Computed values

According to r²SCAN, CuHf₂Ge (P2₁/m) has a plasma energy ħω_p of 3.79 eV, a root-mean-square Fermi velocity of 3.67 ×10⁵ m/s, a bulk resistivity × electron mean free path of 13.1 ×10⁻¹⁶ Ω m², an ω_p,min of 2.93 eV, a ħω_p (max) of 4.69 eV and a ρλ along the most favorable axis of 8.69 ×10⁻¹⁶ Ω m². At the r²SCAN level, Zn₅HfSc₄ (P4/mmm) shows a shortest Hf–Zn bond length of 2.86 Å and a shortest Sc–Zn bond length of 2.87 Å. According to r²SCAN, CrIn₂S₄ (Imma) has a ratio of bulk to shear moduli (K/G) of 3.06, a v_l of 4.87 km/s, a transverse elastic wave velocity v_t of 2.32 km/s, an average sound velocity of 2.61 km/s, a Debye temperature of 278 K and a κ_L,min of 0.68 W/m·K. At the HSE level, K3ScSb2 (Ibam) shows a calculated bandgap energy of 1.7 eV. According to r²SCAN, Th₂CeBa₃N₆ (C2/m) has a Th 6d electron count per atom (filled states) of 1.9, a mean energy of the filled thorium 6d states measured from the valence band edge of -2.02 eV, a Th 5f electron count per atom (filled states) of 0.6, a mean energy of the filled thorium 5f states measured from the valence band edge of -1.19 eV, a N 2p electron count per atom (filled states) of 4.2 and a mean energy of the filled nitrogen 2p states measured from the valence band edge of -1.42 eV. At the r²SCAN level, SnCu₄Hf (F-43m) shows a DOS at the Fermi level (SOC included) of 0.73 per eV per atom. According to r²SCAN, Zn₂YCa₂ (P4/mbm) has a plasma energy ħω_p of 3.07 eV, a root-mean-square Fermi velocity of 3.51 ×10⁵ m/s, a bulk resistivity × electron mean free path of 20.0 ×10⁻¹⁶ Ω m², an ω_p,min of 2.42 eV, a ħω_p (max) of 3.34 eV and a ρλ along the most favorable axis of 17.7 ×10⁻¹⁶ Ω m². At the r2SCAN+rVV10 level, ThPb₃Na₂S₆ (C2/m) shows an average Na Bader charge of 0.86 e, an average Pb Bader charge of 1.07 e, an average Th Bader charge of 2.33 e and an average S Bader charge of -1.21 e. At the r2SCAN + SOC level, CsSbBr₆ (C2/m) shows a VB spin splitting of 0.00 meV, a valence-band spin-splitting coefficient α of 0.00 eV Å, a conduction-band spin splitting of 0.00 meV and a spin-splitting strength α in the conduction band of 0.00 eV Å. According to r2SCAN shifted to the HSE06 gap, La8MgHf4O20 (Pm) has a b-axis refractive index at 589 nm of 1.80, a principal refractive index at 589 nm (axis inclined 44° to c) of 2.14 and a n (λ = 589 nm, E at 45° to a) of 2.39. At the r²SCAN level, Zn₄CrSc (F-43m) shows an interband contribution to ε_2 at 0.5 eV of 33, an interband contribution to ε_2 at 0.75 eV of 26, an interband contribution to ε_2 at 1 eV of 20, an interband contribution to ε_2 at 1.25 eV of 24, an interband contribution to ε_2 at 1.5 eV of 32 and an interband contribution to ε_2 at 2 eV of 31. At the r²SCAN level, SrNiIr (Imma) shows a compression modulus of 120 GPa. According to r²SCAN, Cu₅La₄BaO₁₂ (P4/m) has an electron effective mass of 1.20 mₑ. At the r2SCAN+U level, CrSr₂BaF₈ (P-1) shows a Ba-site V_zz of 6.90 ×10²¹ V/m², a η of the EFG at Ba of 0.58, an unsigned quadrupole coupling constant (QCC) of Ba of 39.4 MHz, a highest NQR transition frequency for Ba of 20.7 MHz, a Sr-site V_zz of -3.24 ×10²¹ V/m² and a η of the EFG at Sr of 0.49. According to r²SCAN, Al₇Zn₂Ca₃ (R-3m) has a 11 component of the elastic stiffness tensor in Voigt notation of 123 GPa, a 12 component of the elastic stiffness tensor in Voigt notation of 29.4 GPa, a 13 component of the elastic stiffness tensor in Voigt notation of 40.3 GPa, a 33 component of the elastic stiffness tensor in Voigt notation of 127 GPa, a 44 component of the elastic stiffness tensor in Voigt notation of 50.6 GPa and a 14 component of the elastic stiffness tensor in Voigt notation of -1.4 GPa. At the r²SCAN level, Sn₃CuRu₂Mg₃ (P-62m) shows a DOS at the Fermi level (SOC included) of 0.41 per eV per atom. At the r2SCAN+rVV10 level, Al₂BaBr₈ (P2/c) shows an effective mass of electrons in the layer plane of 0.40 mₑ, an electron DOS effective mass of 0.50 mₑ, an effective density of states in the conduction band at 300 K of 8.9e+18 per cm³, a spacing of the two lowest CBs of 0.46 eV, a hole effective mass of 3.1 mₑ and a m_h* (∥ layers) of 2.2 mₑ. According to r2SCAN+U, NiP2O6 (C2/c) has an average on-site plus induced spin moment μ_s per Ni of 2 μ_B. According to r²SCAN, Bi₂IrTi₆ (P-62m) has a Bader volume averaged over Ti sites of 13.1 Å³, a Bader volume averaged over Ir sites of 29.0 Å³ and a Bader volume averaged over Bi sites of 31.8 Å³. At the r²SCAN level, Sc2MgPt4In (P4/mmm) shows a DOS at the Fermi level (SOC included) of 0.49 per eV per atom. At the r²SCAN level, La2Y3Ru2 (C2/m) shows a La 5d electron count per atom (filled states) of 2.3, a centroid of the occupied La 5d PDOS (E_F = 0) of -1.74 eV, a La 4f electron count per atom (filled states) of 0.2, a centroid of the occupied La 4f PDOS (E_F = 0) of -1.62 eV, an Y 4d electron count per atom (filled states) of 1.9 and a centroid of the occupied Y 4d PDOS (E_F = 0) of -1.57 eV. According to r²SCAN, Ca3Cu3Si (C2/m) has a plasma energy ħω_p of 3.25 eV, a root-mean-square Fermi velocity of 4.37 ×10⁵ m/s, a bulk resistivity × electron mean free path of 22.0 ×10⁻¹⁶ Ω m², an ω_p,min of 2.11 eV, a ħω_p (max) of 3.86 eV and a ρλ along the most favorable axis of 16.7 ×10⁻¹⁶ Ω m². At the r2SCAN+rVV10 level, SrSiAs₂ (I-42d) shows an average Sr Bader charge of 1.46 e, an average Si Bader charge of 1.36 e and an average As Bader charge of -1.41 e. At the r2SCAN+rVV10 level, KCe2S6 (Immm) shows a K-site V_zz of 0.19 ×10²¹ V/m², a η of the EFG at K of 0.48, an unsigned quadrupole coupling constant (QCC) of K of 0.272 MHz and a highest NQR transition frequency for K of 0.141 MHz. At the r²SCAN level, Sn₅PdCa₃ (P-62m) shows a Pd 4d electron count per atom (filled states) of 9.4, a centroid of the occupied Pd 4d PDOS (E_F = 0) of -3.31 eV, a Sn 5s electron count per atom (filled states) of 1.6, a centroid of the occupied Sn 5s PDOS (E_F = 0) of -7.35 eV, a Sn 5p electron count per atom (filled states) of 3.1 and a centroid of the occupied Sn 5p PDOS (E_F = 0) of -2.76 eV. According to r2SCAN+rVV10, Bi₂FeLa₆ (Fm-3m) has an interband contribution to ε_2 at 0.5 eV of 81, an interband contribution to ε_2 at 0.75 eV of 50, an interband contribution to ε_2 at 1 eV of 38, an interband contribution to ε_2 at 1.25 eV of 26, an interband contribution to ε_2 at 1.5 eV of 15 and an interband contribution to ε_2 at 2 eV of 19. According to r2SCAN+rVV10, Sb(CH₃)(N₃)₂ (P-1) has a shortest C–H bond length of 1.09 Å, a nearest-neighbour N–N distance of 1.14 Å and a shortest Sb–C bond length of 2.14 Å. At the HSE level, Rb2Sn3Cl8 (C2/m) shows a calculated bandgap energy of 3.6 eV. At the r²SCAN level, ZnAg₅Sb (P4/mmm) shows an intensity reflection coefficient at 450 nm of 65 %, an intensity reflection coefficient at 550 nm of 75 %, an intensity reflection coefficient at 633 nm of 80 % and an intensity reflection coefficient at 650 nm of 81 %. According to r²SCAN, Zn₄AuZr₅ (P4/mmm) has a Bader volume averaged over Zr sites of 16.5 Å³, a Bader volume averaged over Au sites of 24.8 Å³ and a Bader volume averaged over Zn sites of 19.8 Å³. According to r²SCAN, LaMgZn10 (Pmmm) has an E_form of -0.2 eV/atom. According to r²SCAN, Bi₂InPd₃ (Cmcm) has a Bi 6s electron count per atom (filled states) of 1.8, a centroid of the occupied Bi 6s PDOS (E_F = 0) of -11.07 eV, a Bi 6p electron count per atom (filled states) of 3.1 and a centroid of the occupied Bi 6p PDOS (E_F = 0) of -3.22 eV.